Calculated properties

Q: What does r2SCAN+rVV10 give for bare Pd(111) following oxygen adsorption, 7.6 × 10¹⁴ cm⁻² O added (0.79 nm² cell) (remark: a rebuilt layer, which a real surface needn't reach; from a provisional projection; its electronic state is in doubt; r2SCAN+rVV10's magnetism here may be an artefact)?
A: The mean ICOHP of the intact back bonds to Pd before the modification (surface Pd bonded to 1 O of the added atoms) is -0.90 eV and the mean ICOHP of the intact back bonds to Pd after the modification (surface Pd bonded to 1 O of the added atoms) is -0.87 eV.

Q: What does harmonic transition-state theory on optB88-vdW//rev-vdW-DF2 give for NH$_{3}$* + O* → NH$_{2}$* + OH* on Rh(111) predosed to 11.9 O per nm² (1.01 nm² cell) (remark: the same calculation in rev-vdW-DF2 missed its lab check on clean surfaces' barriers)?
A: The log10 of the forward rate constant in s⁻¹ (200 °C, per site at unit coverages) is -4.7, the log10 of the forward rate constant in s⁻¹ (300 °C, per site at unit coverages) is -1.7, the log10 of the forward rate constant in s⁻¹ (400 °C, per site at unit coverages) is 0.5 and the log10 of the backward rate constant in s⁻¹ (300 °C, per site at unit coverages) is 6.5.

Q: What does HISS give for substitutional N on the O site near the interface of Al$_{2}$O$_{3}$ on Al$_{0.25}$Ga$_{0.75}$N(0001) (1.7 Å into the amorphous Al2O3 from interface 2, the N face, (000-1), of Al0.25Ga0.75N against Al2O3, at a site bonded to 3 Al) (remark: one site in one model; a metastable level in HSE06; the same calculation in HSE06 missed its lab check)?
A: The transition level above valence band of Al0.25Ga0.75N (+1/0) is 0.77 eV.

Task: estimate the HSE06 on r2SCAN geometries result for germanium-doped AlSb (F-43m) with a dopant concentration of 5.4×10²⁰ atoms/cm³ (3.12% of the antimony replaced) (periodic array of neutral dopants, at the undoped r2SCAN+rVV10 lattice, no spin-orbit coupling) (remark: this method missed its lab check).
Answer: optical effective mass of the holes 0.412 m_e and unscreened plasma energy 1.34 eV

Task: estimate the rev-vdW-DF2 result for N diffusion into the stepped Ir(211) surface (the most weakly bound atom of an adsorbed layer of 5.5 N atoms/nm² (4 per cell), with the others left on the surface, from its most stable site up to 2.15 Å deep to that 2.15 to 4.3 Å deep) (remark: not checked against measurements).
Answer: overall barrier (without zero-point energy) 2.47 eV, zero-point correction to the barrier -0.02 eV and rate prefactor (300 °C) 7.8e+12 s⁻¹

Task: estimate the HSE06-D3(BJ)//r2SCAN+rVV10 result for the etch step (*Si)2(*SiH)Ge(OH) + H2O(g) + H2O(g) → (*Si)2Ge(OH)2 + *SiH2 + H2O(g) (H2O breaking the Ge-Si dimer bond, with a second H2O as the proton's relay) on Si0.5Ge0.5(100)-(2×1), with one H on each dimer atom (at the Ge that starts bonded to O at 1.81, Si at 2.40, Si at 2.41 and Si at 2.46 Å, whose 2.46 Å bond breaks, 1.22 nm² cell) (remark: its k-points omit Γ, so the gap may be too wide; one random arrangement of the alloy).
Answer: theoretical gap of the thin slab with its surface states (before the step) 2.05 eV, highest occupied level of the slab (before the step, relative to vacuum) -5.34 eV, lowest unoccupied level of the slab (before the step, relative to vacuum) -3.29 eV, theoretical gap of the thin slab with its surface states (after the step, with any gaseous product gone) 2.09 eV, highest occupied level of the slab (after the step, with any gaseous product gone, relative to vacuum) -5.14 eV and lowest unoccupied level of the slab (after the step, with any gaseous product gone, relative to vacuum) -3.05 eV

Q: What does transition-state theory on r2SCAN+rVV10 give for a lone Nb adatom at a square-microfaceted A step on Ag(111) (remark: this method missed its lab check on barriers; the adatom is metastable, as it's lower once it enters or rearranges the surface; the prefactor is assumed, and may be tenfold off)?
A: The rate per path of descending the step by exchange (25 °C) is 1.3e+10 s⁻¹ and the rate per path of descending the step by exchange (100 °C) is 3.1e+10 s⁻¹.

Task: estimate the hybrid DFT (HSE06) result for Mg on Al's site in rhombohedral LaAlO3 (space group R-3c) (net spin 3 μB at charge +2 and 2 μB at charge +1) (remark: such energies were too low in their lab check).
Answer: vertical emission energy if radiative (electron capture at charge +2) 4.06 eV and vertical photoionization energy (hole release from charge +2) 1.41 eV